Computed values

| Crystal | Case | Functional | Remark | Minimum Al–O bond length [Å] | Maximum Al–O bond length [Å] | Internuclear distance of the aluminum-fluorine bond [Å] | Substrate–adsorbate bond distance d(Al–F) [Å] |
|---|---|---|---|---|---|---|---|
| amorphous Al2O3 with 7.2 F per nm² | surface Al atom (bonded to 4 O and F, and to F of the adsorbate; 1.7 Å below the adsorbate-free surface's top heavy atom) beside intact adsorbed XeF2, coverage 0.90 per nm² | r²SCAN+rVV10 | one small patch, and a learned potential made the glass; the surface is metastable, as it has a lower form; at best metastable, as a reacted form is lower | 1.83 | 2.10 | 1.83 | 1.85 |